First-principles data

a free-standing (001) slab of tetragonal (P42/nmc) ZrO$_{2}$ with 6 cation layers (indexed with a = 3.6 Å, b = 3.6 Å, c = 5.2 Å, coverage of 2 NH$_{3}$ per 26 Å² on each surface) was studied in r²SCAN on r²SCAN+rVV10 geometries (remark: not checked against measurements; the bare film is only metastable; it may have no barrier to the lower form; only metastable), where its mean NH$_{3}$ uptake energy per molecule, relative to the adsorbate-free film (negative if downhill) equals -0.794 eV.

an unsupported 6-cation-layer Hf$_{0.5}$Zr$_{0.5}$O$_{2}$ (100) slab cleaved from the antipolar Pbca phase (indexing cell 10.0 × 5.2 × 5.1 Å, alternate-plane Hf/Zr order, substitution per face: 2 NH for O per 27 Å²) was studied in HSE06 on r²SCAN+rVV10 geometries (remark: not checked against measurements; the bare film is only metastable), where its ΔE$_{rxn}$ of the bare slab with NH$_{3}$, evolving H$_{2}$O, per O exchanged for NH (negative if exothermic) equals 0.823 eV.

Within r²SCAN on r²SCAN+rVV10 geometries, a free-standing (101) film of 8 cation layers cut from polar orthorhombic (Pca21) HfO2 (polar axis c, with 1 × (O replaced by 2 Cl) on each face per 36 Å² cell) (remark: not checked against measurements; includes the effect of the field from its faces' net charge; the bare film is only metastable; it may have no barrier to the lower form; only metastable) is found to have a substitution energy per O replaced with 2 Cl, relative to the clean slab, with HCl as reactant and H$_{2}$O as by-product (negative if exothermic) of -2.709 eV.